DFT results

Calculations on the (11-20) surface of α-manganese telluride [P63/mmc, #194] (8.4 Å film) with LDA (remark: not the ground state; doubtful: it includes the strain energy of another functional's geometry) yield a surface formation energy of 0.78 J m-2.
Calculations on the (001) surface of PtRu2 [Immm, #71] (8.3 Å film) with GGA-PBE yield a surface formation energy of 3.14 J m-2.
With PET-OMat-S (machine-learned potential), we obtain for the (11-20) surface of Li4Cu2AgAl [R-3m] (10.6 Å film) a surface formation energy of 0.68 J m-2.
Calculations on the (10-10) surface of GeMnPd [P-62m, #189] (4.1 Å film) with GGA-PBEsol yield a surface formation energy of 1.55 J m-2.
Calculations on the (11-20) surface of Sc2CS [P3m1] (5.6 Å film) with GGA-PBE (remark: doubtful: it includes the strain energy of another functional's geometry) yield a surface formation energy of 0.83 J m-2.
With PET-MAD-S 1.6 (machine-learned potential), we obtain for the (10-10) surface of B3Ru2 [P63/mmc, #194] (10.0 Å film) a surface formation energy of 2.85 J m-2.
With PET-MAD-S 1.6+D3(BJ) (machine-learned potential), we obtain for the (100) surface of Al4BSb5 [Imm2] (8.4 Å film) a surface formation energy of 0.79 J m-2.
Calculations on the (100) surface of PdPtSi2 [Pmn21, #31] (7.1 Å film) with r²SCAN (remark: doubtful: it includes the strain energy of another functional's geometry) yield a surface formation energy of 1.51 J m-2.